Computed values

the reaction CH3OH* → CH2OH* + H* on Ru(0001) precovered with 1.3 hfac per nm² (1.59 nm² cell, hfac: hexafluoroacetylacetonate) was studied in harmonic transition-state theory on RPBE//rev-vdW-DF2, where its log10(k1/s⁻¹), forward step, T = 200 °C equals 3.1, its log10(k1/s⁻¹), forward step, T = 300 °C equals 4.6, its log10(k1/s⁻¹), forward step, T = 400 °C equals 5.7 and its log10 of the reverse rate constant in s⁻¹ at 300 °C, per site at unit coverages equals 4.6.

the reaction SiH2Cl2* → SiHCl2* + H* on Ni/Si-terminated NiSi(111) precovered with 1.7 CH2CHCH2 per nm² (1.16 nm² cell) was studied in harmonic transition-state theory on RPBE//rev-vdW-DF2 (remark: the saddle is mainly another motion than the bond's breaking; the reactant is unbound in this method, so this means little), where its log10(k1/s⁻¹), forward step, T = 200 °C equals 8.2, its log10(k1/s⁻¹), forward step, T = 300 °C equals 8.8 and its log10(k1/s⁻¹), forward step, T = 400 °C equals 9.2.

Within harmonic transition-state theory on rev-vdW-DF2, the reaction Rh(CH2CHCH2)(CO)2* → Rh(CO)2* + CH2CHCH2* on Rh(111) precovered with 2.0 CH2CHCH2 per nm² (1.01 nm² cell) (remark: this method missed its lab check on clean surfaces' barriers; the layer rearranges into a higher form than its reference, and a lower one may exist; DFT didn't follow the whole path; may be too fast, as any rise to the separated fragments isn't counted) is found to have a log10(k1/s⁻¹), forward step, T = 200 °C of 2.4, a log10(k1/s⁻¹), forward step, T = 300 °C of 4.2, a log10(k1/s⁻¹), forward step, T = 400 °C of 5.4 and a log10 of the reactive sticking coefficient at 300 °C, neglecting site blocking by the layer of 0.0.

Within harmonic transition-state theory on rev-vdW-DF2, the reaction Ir(cyclo[C(CH2)CHCHCHCH])* → Ir* + cyclo[C(CH2)CHCHCHCH]* on Ir(100) (remark: this method missed its lab check on barriers; an adsorbate's ring lies on the surface, and has nearly left its metal) is found to have a log10(k1/s⁻¹), forward step, T = 200 °C of -2.6, a log10(k1/s⁻¹), forward step, T = 300 °C of 0.2 and a log10(k1/s⁻¹), forward step, T = 400 °C of 2.2.

Within harmonic transition-state theory on optB88-vdW//rev-vdW-DF2, the reaction Ti(N(CH3)2)2Cl2* → Ti(N(CH3)2)Cl2* + N(CH3)2* on Si-terminated C54-TiSi2(111) precovered with 13.9 H per nm² (1.36 nm² cell) (remark: the same calculation in rev-vdW-DF2 missed its lab check on clean surfaces' barriers; the surface itself rearranges; the layer rearranges into a higher form than its reference, and a lower one may exist; may include a further rebuilding of the surface; getting through the layer probably has a higher barrier; may be too fast, as any rise to the separated fragments isn't counted) is found to have a log10(k1/s⁻¹), forward step, T = 200 °C of 2.9, a log10(k1/s⁻¹), forward step, T = 300 °C of 3.9, a log10(k1/s⁻¹), forward step, T = 400 °C of 4.6 and a log10 of the reactive sticking coefficient at 300 °C, neglecting site blocking by the layer of -6.9.

the reaction Si2Cl6* → SiCl2SiCl3* + Cl* on Si-terminated NbSi2(10-12) precovered with 3.9 CH3O per nm² (slab cell with a surface area of 1.53 nm²) was studied in harmonic transition-state theory on rev-vdW-DF2 (remark: this method missed its lab check on clean surfaces' barriers; the surface itself rearranges; the layer rearranges into a higher form than its reference, and a lower one may exist; an adsorbed state may be short-lived; may be too fast, as any rise to the separated fragments isn't counted), where its log10(k1/s⁻¹), forward step, T = 200 °C equals 6.4, its log10(k1/s⁻¹), forward step, T = 300 °C equals 7.5 and its log10(k1/s⁻¹), forward step, T = 400 °C equals 8.3.

the reaction Mo(PhEt)* + O* → Mo* + cyclo[C(CH2CH3)(O)CHCHCHCHCH]* on Mo(321) (PhEt: ethylbenzene) was studied in harmonic transition-state theory on rev-vdW-DF2 (remark: this method missed its lab check on barriers; an adsorbate's ring lies on the surface, and has nearly left its metal; the saddle is only one stage's, and another may be higher; the barrier may be too low, as DFT didn't follow the whole path; DFT didn't follow the whole path), where its base-10 logarithm of the per-site forward rate constant in s⁻¹ at 200 °C and unit coverages equals -13.9, its base-10 logarithm of the per-site forward rate constant in s⁻¹ at 300 °C and unit coverages equals -9.2 and its base-10 logarithm of the per-site forward rate constant in s⁻¹ at 400 °C and unit coverages equals -6.0.

Within harmonic transition-state theory on RPBE//rev-vdW-DF2, the reaction TaF5* → TaF4* + F* on Si-terminated TaSi2(10-12) precovered with 15.7 Si per nm² (1.53 nm² cell) (remark: the surface itself rearranges; the layer rearranges into a lower form than its reference; an adsorbed state may be short-lived; the layer has a lower arrangement that the search missed; the layer is metastable) is found to have a log10(k1/s⁻¹), forward step, T = 200 °C of 10.3, a log10(k1/s⁻¹), forward step, T = 300 °C of 10.7 and a log10(k1/s⁻¹), forward step, T = 400 °C of 10.9.

Within harmonic transition-state theory on optB88-vdW//rev-vdW-DF2, the reaction Al(CH3)* → Al* + CH3* on Al/Ni-terminated NiAl(110) precovered with 5.3 Al(CH3) per nm² (0.94 nm² cell) (remark: the same calculation in rev-vdW-DF2 missed its lab check on clean surfaces' barriers) is found to have a log10(k1/s⁻¹), forward step, T = 200 °C of -5.7, a log10(k1/s⁻¹), forward step, T = 300 °C of -2.5, a log10(k1/s⁻¹), forward step, T = 400 °C of -0.3 and a log10 of the reverse rate constant in s⁻¹ at 300 °C, per site at unit coverages of 8.9.

Within harmonic transition-state theory on r2SCAN+rVV10//rev-vdW-DF2, the elementary step AlH(CH3)2I* → Al(CH3)2I* + H* on the Al/Cu-terminated θ-CuAl2(101) surface (remark: the same calculation in rev-vdW-DF2 missed its lab check on barriers; a bond is so stretched that an adsorbate may be little more than its pieces; the barrier may be far too high, as the path may not begin at the reactant's lowest pose; the path may not begin at the reactant's pose; no saddle was found on the path) is found to have a log10(k1/s⁻¹), forward step, T = 200 °C of 8.8, a log10(k1/s⁻¹), forward step, T = 300 °C of 9.7 and a log10(k1/s⁻¹), forward step, T = 400 °C of 10.3.

the surface reaction Mo(NH2)(PF3)(ads) → Mo(PF3)(ads) + NH2(ads) on Mo/N-terminated β-Mo2N(001) was studied in harmonic transition-state theory on r2SCAN+rVV10//rev-vdW-DF2 (remark: the same calculation in rev-vdW-DF2 missed its lab check on barriers; only an estimate, as no saddle converged), where its log10(k1/s⁻¹), forward step, T = 200 °C equals 6.2, its log10(k1/s⁻¹), forward step, T = 300 °C equals 7.4 and its log10(k1/s⁻¹), forward step, T = 400 °C equals 8.3.

CH2NH2* → CH2* + NH2* on Co/Si-terminated CoSi2(110) was studied in harmonic transition-state theory on RPBE//rev-vdW-DF2, where its log10(k1/s⁻¹), forward step, T = 200 °C equals 3.2, its log10(k1/s⁻¹), forward step, T = 300 °C equals 5.1, its log10(k1/s⁻¹), forward step, T = 400 °C equals 6.4 and its log10 of the reverse rate constant in s⁻¹ at 300 °C, per site at unit coverages equals -3.3.

Within harmonic transition-state theory on optB88-vdW//rev-vdW-DF2, the dissociation of adsorbed SiH3N(CH3)2 into adsorbed SiH2N(CH3)2 and H on the Mo-covered, Si-terminated Mo3Si(110) surface (17.7 Mo nm⁻²) (slab cell with a surface area of 1.35 nm²) (remark: the same calculation in rev-vdW-DF2 missed its lab check on clean surfaces' barriers; it may split as it lands; the saddle is mainly another motion than the bond's breaking; may be too fast, as any rise to the separated fragments isn't counted) is found to have a log10(k1/s⁻¹), forward step, T = 200 °C of 8.9, a log10(k1/s⁻¹), forward step, T = 300 °C of 9.6 and a log10(k1/s⁻¹), forward step, T = 400 °C of 10.1.

dissociation of adsorbed C2H5 into adsorbed CH3 and CH2 on the Al-terminated (110) surface of D0₂₃ ZrAl3 was studied in harmonic transition-state theory on r2SCAN+rVV10//rev-vdW-DF2 (remark: the same calculation in rev-vdW-DF2 missed its lab check on barriers), where its log10(k1/s⁻¹), forward step, T = 200 °C equals -5.5, its log10(k1/s⁻¹), forward step, T = 300 °C equals -2.2, its log10(k1/s⁻¹), forward step, T = 400 °C equals 0.1 and its log10 of the reverse rate constant in s⁻¹ at 300 °C, per site at unit coverages equals -6.2.

Within harmonic transition-state theory on RPBE//rev-vdW-DF2, the reaction Ni(CH2CHCH2)(Cp)* → Ni(CH2CHCH)(Cp)* + H* on Si-terminated NiSi2(111) precovered with 15.6 Ni per nm² (1.15 nm² cell) (remark: may be too fast, as any rise to the separated fragments isn't counted) is found to have a log10(k1/s⁻¹), forward step, T = 200 °C of 1.8, a log10(k1/s⁻¹), forward step, T = 300 °C of 3.7, a log10(k1/s⁻¹), forward step, T = 400 °C of 5.1 and a common logarithm of the reaction probability per molecule striking the surface from the gas at 300 °C of -11.3.

Within harmonic transition-state theory on optB88-vdW//rev-vdW-DF2, the reaction H2* + I* → HI* + H* on Si/Ti-terminated Ti5Si3(0001) (remark: the same calculation in rev-vdW-DF2 missed its lab check on barriers; the program warned about an electronic state; the barrier may be too low, as DFT didn't follow the whole path) is found to have a base-10 logarithm of the per-site forward rate constant in s⁻¹ at 200 °C and unit coverages of -15.7, a base-10 logarithm of the per-site forward rate constant in s⁻¹ at 300 °C and unit coverages of -10.9, a base-10 logarithm of the per-site forward rate constant in s⁻¹ at 400 °C and unit coverages of -7.5 and a log10 of the reverse rate constant in s⁻¹ at 300 °C, per site at unit coverages of -0.8.

Within harmonic transition-state theory on optB88-vdW//rev-vdW-DF2, the reaction Pt(CH3)2(cod)* → Pt(CH3)(cod)* + CH3* on Pt(111) (cod: 1,5-cyclooctadiene) (remark: the same calculation in rev-vdW-DF2 missed its lab check on barriers; it probably has a faster way to split) is found to have a log10(k1/s⁻¹), forward step, T = 200 °C of 7.1, a log10(k1/s⁻¹), forward step, T = 300 °C of 8.2, a log10(k1/s⁻¹), forward step, T = 400 °C of 9.0, a log10 of the reverse rate constant in s⁻¹ at 300 °C, per site at unit coverages of 1.9 and a common logarithm of the reaction probability per molecule striking the surface from the gas at 300 °C of 0.0.

Within harmonic transition-state theory on RPBE//rev-vdW-DF2, the reaction Hf(HN(CH3)2)(N(CH3)2)3N* → Hf(N(CH3)2)3N* + HN(CH3)2* on Hf/N-terminated HfN(100) (remark: only an estimate, as no saddle converged) is found to have a log10(k1/s⁻¹), forward step, T = 200 °C of 13.0, a log10(k1/s⁻¹), forward step, T = 300 °C of 13.1, a log10(k1/s⁻¹), forward step, T = 400 °C of 13.1 and a log10 of the reverse rate constant in s⁻¹ at 300 °C, per site at unit coverages of 3.8.

Within harmonic transition-state theory on RPBE//rev-vdW-DF2, the reaction Ru(EtCp)2* → Ru(cyclo[C(CHCH3)CHCHCHCH])(EtCp)* + H* on Al-terminated RuAl(100) precovered with 1.9 (EtCp) per nm² (slab cell with a surface area of 1.61 nm²) (remark: the layer has a lower arrangement that the search missed; the layer rearranges into a higher form than its reference, and a lower one may exist; the search may have missed a lower arrangement of the layer; may be too fast, as any rise to the separated fragments isn't counted; the reactant is unbound in this method, so this means little) is found to have a log10(k1/s⁻¹), forward step, T = 200 °C of -14.0, a log10(k1/s⁻¹), forward step, T = 300 °C of -9.4 and a log10(k1/s⁻¹), forward step, T = 400 °C of -6.2.

Within harmonic transition-state theory on r2SCAN+rVV10//rev-vdW-DF2, the elementary step CH2CHC* + * → CHCHC* + H* on Ni2Al3(10-11) with Al termination (remark: the same calculation in rev-vdW-DF2 missed its lab check on barriers) is found to have a log10(k1/s⁻¹), forward step, T = 200 °C of 2.5, a log10(k1/s⁻¹), forward step, T = 300 °C of 4.4, a log10(k1/s⁻¹), forward step, T = 400 °C of 5.7 and a log10 of the reverse rate constant in s⁻¹ at 300 °C, per site at unit coverages of 3.5.